{"formula": "orthorhombic KCu2TaSe4", "sg": "Ama2", "xc": "r2SCAN+rVV10", "average net Bader charge per K atom [e]": 0.86, "average net Bader charge per Cu atom [e]": 0.33, "average net Bader charge per Ta atom [e]": 1.71, "average net Bader charge per Se atom [e]": -0.81}
{"formula": "orthorhombic Pd4Ga", "sg": "Fdd2", "xc": "r²SCAN", "average net Bader charge per Pd atom [e]": -0.18, "average net Bader charge per Ga atom [e]": 0.71}
{"formula": "rhombohedral CrCl3", "xc": "r2SCAN+U+rVV10", "average net Bader charge per Cr atom [e]": 1.65, "average net Bader charge per Cl atom [e]": -0.55}
{"formula": "tetragonal Ca2AuSn", "sg": "P4/mmm", "xc": "r²SCAN", "average net Bader charge per Ca atom [e]": 1.37, "average net Bader charge per Au atom [e]": -1.30, "average net Bader charge per Sn atom [e]": -1.44}
{"formula": "tetragonal Y3Cu2B2N3", "sg": "I4/mmm", "xc": "r²SCAN", "average net Bader charge per Y atom [e]": 1.92, "average net Bader charge per Cu atom [e]": -0.09, "average net Bader charge per B atom [e]": 0.38, "average net Bader charge per N atom [e]": -2.11}
{"formula": "monoclinic Cs3YTh2Se6", "sg": "C2/m", "xc": "r2SCAN+rVV10", "average net Bader charge per Cs atom [e]": 0.73, "average net Bader charge per Y atom [e]": 1.86, "average net Bader charge per Th atom [e]": 2.07, "average net Bader charge per Se atom [e]": -1.37}
{"formula": "CrFeB2", "sg": "Pmc21", "xc": "r²SCAN", "average net Bader charge per Cr atom [e]": 0.94, "average net Bader charge per Fe atom [e]": 0.47, "average net Bader charge per B atom [e]": -0.70}
{"formula": "orthorhombic La5In2Ga", "sg": "Pbam", "xc": "r²SCAN", "average net Bader charge per La atom [e]": 0.99, "average net Bader charge per In atom [e]": -1.62, "average net Bader charge per Ga atom [e]": -1.72}
{"formula": "C7H8ClN3O4", "sg": "Cc", "xc": "r2SCAN+rVV10", "average net Bader charge per C atom [e]": 0.55, "average net Bader charge per H atom [e]": 0.29, "average net Bader charge per O atom [e]": -0.88, "average net Bader charge per N atom [e]": -0.79, "average net Bader charge per Cl atom [e]": -0.28}
{"formula": "Fr2Zn2Se3", "sg": "C2/m", "xc": "r2SCAN+rVV10", "average net Bader charge per Fr atom [e]": 0.78, "average net Bader charge per Zn atom [e]": 0.81, "average net Bader charge per Se atom [e]": -1.06}
{"formula": "tetragonal Mg2Ag5Sn", "sg": "I4/mmm", "xc": "r²SCAN", "average net Bader charge per Mg atom [e]": 1.57, "average net Bader charge per Ag atom [e]": -0.58, "average net Bader charge per Sn atom [e]": -0.24}
{"formula": "rhombohedral Ba3Pt2O9", "sg": "R-3c", "xc": "r²SCAN", "average net Bader charge per Ba atom [e]": 1.64, "average net Bader charge per Pt atom [e]": 1.82, "average net Bader charge per O atom [e]": -0.95}
{"formula": "tetragonal Ca2LaSn", "sg": "P4/mmm", "xc": "r²SCAN", "average net Bader charge per Ca atom [e]": 1.11, "average net Bader charge per La atom [e]": 0.47, "average net Bader charge per Sn atom [e]": -2.40}
{"formula": "Sc2Si", "sg": "Pnma", "xc": "r²SCAN", "average net Bader charge per Sc atom [e]": 1.31, "average net Bader charge per Si atom [e]": -2.62}
{"formula": "tetragonal NiRh2Zn", "sg": "I-4m2", "xc": "r²SCAN", "average net Bader charge per Ni atom [e]": 0.08, "average net Bader charge per Rh atom [e]": -0.27, "average net Bader charge per Zn atom [e]": 0.45}
{"formula": "monoclinic CsTa(PO4)2", "sg": "C2/m", "xc": "r²SCAN", "average net Bader charge per Cs atom [e]": 0.93, "average net Bader charge per Ta atom [e]": 3.17, "average net Bader charge per P atom [e]": 3.89, "average net Bader charge per O atom [e]": -1.49}
{"formula": "tetragonal LaSc2Rh", "sg": "P4/mmm", "xc": "r²SCAN", "average net Bader charge per La atom [e]": -0.20, "average net Bader charge per Sc atom [e]": 1.23, "average net Bader charge per Rh atom [e]": -2.25}
{"formula": "VWSi4", "sg": "C2/m", "xc": "r²SCAN", "average net Bader charge per V atom [e]": 0.89, "average net Bader charge per W atom [e]": 0.10, "average net Bader charge per Si atom [e]": -0.25}
{"formula": "Rb2PtCl6", "sg": "Fm-3m", "xc": "r2SCAN+rVV10", "average net Bader charge per Rb atom [e]": 0.87, "average net Bader charge per Pt atom [e]": 1.07, "average net Bader charge per Cl atom [e]": -0.47}
{"formula": "Heusler Co2VSn", "xc": "r²SCAN", "average net Bader charge per Co atom [e]": -0.54, "average net Bader charge per V atom [e]": 1.00, "average net Bader charge per Sn atom [e]": 0.07}
{"formula": "tetragonal Ag5(PO4)Se", "sg": "P4/nmm", "xc": "r²SCAN", "average net Bader charge per Ag atom [e]": 0.49, "average net Bader charge per P atom [e]": 3.84, "average net Bader charge per O atom [e]": -1.47, "average net Bader charge per Se atom [e]": -0.42}
{"formula": "Sr4Mn2O7", "sg": "P21/c", "xc": "r2SCAN+U", "average net Bader charge per Sr atom [e]": 1.57, "average net Bader charge per Mn atom [e]": 1.68, "average net Bader charge per O atom [e]": -1.38}
{"formula": "monoclinic Ba2Cu2USe5", "sg": "C2/m", "xc": "r2SCAN+rVV10", "average net Bader charge per Ba atom [e]": 1.44, "average net Bader charge per Cu atom [e]": 0.35, "average net Bader charge per U atom [e]": 1.91, "average net Bader charge per Se atom [e]": -1.10}
{"formula": "hcp Au", "sg": "P63/mmc", "xc": "r²SCAN", "average net Bader charge per Au atom [e]": 0.00}
{"formula": "triclinic NiGa2Te4", "sg": "P1", "xc": "r2SCAN+rVV10", "average net Bader charge per Ni atom [e]": 0.31, "average net Bader charge per Ga atom [e]": 0.65, "average net Bader charge per Te atom [e]": -0.40}
{"formula": "triclinic ZnIn2SeS3", "sg": "P1", "xc": "r2SCAN+rVV10", "average net Bader charge per Zn atom [e]": 0.91, "average net Bader charge per In atom [e]": 1.28, "average net Bader charge per Se atom [e]": -0.75, "average net Bader charge per S atom [e]": -0.91}
{"formula": "orthorhombic PbSnS2", "sg": "Pmc21", "xc": "r2SCAN+rVV10", "average net Bader charge per Pb atom [e]": 1.03, "average net Bader charge per Sn atom [e]": 1.00, "average net Bader charge per S atom [e]": -1.01}
{"formula": "tetragonal Ti2Mn2Ir2ZnAl", "sg": "P-4m2", "xc": "r²SCAN", "average net Bader charge per Ti atom [e]": 1.38, "average net Bader charge per Mn atom [e]": 0.27, "average net Bader charge per Ir atom [e]": -2.54, "average net Bader charge per Zn atom [e]": 0.05, "average net Bader charge per Al atom [e]": 1.71}
{"formula": "monoclinic ZrNbNiP", "sg": "P21/m", "xc": "r²SCAN", "average net Bader charge per Zr atom [e]": 1.52, "average net Bader charge per Nb atom [e]": 1.05, "average net Bader charge per Ni atom [e]": -1.13, "average net Bader charge per P atom [e]": -1.44}
{"formula": "orthorhombic RbCuZnSe2", "sg": "Cmme", "xc": "r2SCAN+rVV10", "average net Bader charge per Rb atom [e]": 0.82, "average net Bader charge per Cu atom [e]": 0.27, "average net Bader charge per Zn atom [e]": 0.79, "average net Bader charge per Se atom [e]": -0.94}
{"formula": "Ti2CoCu", "sg": "P4/mmm", "xc": "r²SCAN", "average net Bader charge per Ti atom [e]": 1.29, "average net Bader charge per Co atom [e]": -1.34, "average net Bader charge per Cu atom [e]": -1.23}
{"formula": "orthorhombic Ca2Au", "sg": "Pnma", "xc": "r²SCAN", "average net Bader charge per Ca atom [e]": 1.28, "average net Bader charge per Au atom [e]": -2.56}